Formula & System & Theory & Mean length of the stretching bonds [Å] & Cartesian force constant between the bond's two atoms (along the bond) [eV/Å²] & Hydrogen-bond length from H to N [Å] \\
\hline
β-Si$_{3}$N$_{4}$(0001) functionalized with OH at 6.0/nm² and NH at 6.0/nm² & band of the O-H stretch of hydrogen-bonded OH bonded to Si (3 modes per cell) at the reacting site before the step O-H* + HfCl4 → O-HfCl3* + HCl, 1.5 nm² cell & r2SCAN+rVV10 & 0.971 & 44.0 & 2.00 \\